Computed values

Formula  Space group  Case  Functional  Energy relative to the unstrained cell [meV/atom]  Mean in-plane stress, positive in tension [GPa]
rhombohedral InGa₆P₇  R3m  ε_biax = +2% in the (0001) plane  r2SCAN+rVV10  9.733  3.620